Computed values

fluorinated hexagonal (wurtzite) ZnO(10-10) with a surface F density of 11.9 nm⁻², surface Zn atom (bonded to O and 2 F, and to N of the adsorbate; 0.2 Å below the adsorbate-free surface's top heavy atom) beside intact adsorbed SiMe2(NMe2)2, areal coverage of 0.75 per square nanometer
functional: r2SCAN on r2SCAN+rVV10 geometries
remark: the surface is metastable, as it has a lower form; a bond of the surface opens
Bader atomic charge q(Zn) in the electronic ground state: 1.36 e
Bader charge on Zn in the core-hole state, including the charge of the hole: 1.92 e

an extra Zn atom in amorphous Ru50Ta50, relaxed from the largest voids, mean over sites
functional: DFT-r2SCAN
remark: a learned potential made the glass
q_Bader(Zn) at the energy minimum: -0.24 e
Zn Bader volume at the local minimum: 12.7 Å^3
m_Zn at the local minimum: 0 μ_B
shortest interatomic distance from Zn after relaxation: 2.46 angstrom

zinc-blende ZnS(110) at one H2S per top Zn, of which 1/3 have split into SH and H, Zn atom (in C2H5Zn; bonded to C, and to 3 S of the surface) of the adsorbed product of the step S-H* + ZnEt2 → S-ZnEt* + C2H6, areal coverage of 0.82 per square nanometer
functional: r2SCAN on r2SCAN+rVV10 geometries
remark: the surface is metastable, as it has a lower form; the product may have lower forms
Bader atomic charge q(Zn) in the electronic ground state: 0.86 e
Bader charge on Zn in the core-hole state, including the charge of the hole: 1.37 e
Bader electrons gained by the adsorbate upon core-hole creation (overestimates the charge transfer): 0.34